Calculated properties

crystal; space group; method; E_f [eV per atom]
Ta3NbC4; R-3m; MACE-MPA-0 (machine-learned potential); -0.62
SrCaIn2Al2Te8; P422; HSE06; -0.92
TiNi2Si6; P-3m1, No. 164; r2SCAN; -0.33
Fe2PdB2; P4/mbm, No. 127; r2SCAN; -0.06